BaAuScS3 in P21/m | r²SCAN | formation energy -1.71 eV per atom
CrKO₃F in No. 1 | r²SCAN | formation energy -2.19 eV per atom
CaLa4Co2 in P-1 | r²SCAN | formation energy 0.06 eV per atom
PtZn₃Nd₄Ba₄O₁₅ in No. 186 | r²SCAN | formation energy -2.70 eV per atom
Sn₄Pd₄Sr in No. 87 | r²SCAN | formation energy -0.54 eV per atom
K₂TeSe₂ in No. 36 | r2SCAN+rVV10 | formation energy -0.98 eV per atom
AgFe₄Ta in No. 216 | r²SCAN | formation energy 0.12 eV per atom
PdAuV2S4 in P-3m1 | r²SCAN | formation energy -0.83 eV per atom
PaInCd₂O₆ in No. 146 | r²SCAN | formation energy -2.29 eV per atom
Ga₂Ir₂Y in No. 129 | r²SCAN | formation energy -0.81 eV per atom
NpAuAg₂Cl₈ in No. 2 | r2SCAN+rVV10 | formation energy -1.21 eV per atom
Ir₈Rh₂Co in No. 12 | r²SCAN | formation energy 0.00 eV per atom